DFT results

Formula & Space group & Case & Method & Remark & Result \\
\hline
MgLi$_{2}$SnTe$_{4}$ & I$\bar{4}$, #82 & - & HSE & - & calculated lowest direct band-gap energy E$_{dir}$ 2.213 eV; hole effective mass (harmonic mean over directions) 0.457 m_e \\
HgP$_{2}$ & P$\bar{3}$m1, #164 & - & DFT-LDA & - & calculated lowest direct band-gap energy E$_{dir}$ 0.498 eV \\
Al$_{8}$P$_{5}$Sb$_{3}$ & Pm, #6 & (010)-plane biaxial strain: +0.75% & B1WC & - & calculated lowest direct band-gap energy E$_{dir}$ 1.227 eV \\
RbAgC$_{2}$ & P4/mmm, #123 & - & r²SCAN+D3(BJ) & - & calculated lowest direct band-gap energy E$_{dir}$ 2.905 eV \\
Ca$_{4}$Au$_{2}$SbP & P2/m, #10 & - & HISS & doubtful: the gap is so narrow that the bands may be crossed or inverted & calculated lowest direct band-gap energy E$_{dir}$ 0.118 eV \\
KScTe$_{2}$ & P6$_{3}$/mmc, #194 & - & HSE & - & calculated lowest direct band-gap energy E$_{dir}$ 2.283 eV; hole effective mass (harmonic mean over directions) 0.344 m_e \\
Ba$_{2}$LaTaO$_{6}$ & C2/m, #12 & at 5 gigapascals & r²SCAN & - & calculated lowest direct band-gap energy E$_{dir}$ 4.307 eV \\
indium vanadate & F$\bar{4}$3m, #216 & at the lattice parameters of InTaO$_{4}$ & r²SCAN & - & calculated lowest direct band-gap energy E$_{dir}$ 3.457 eV \\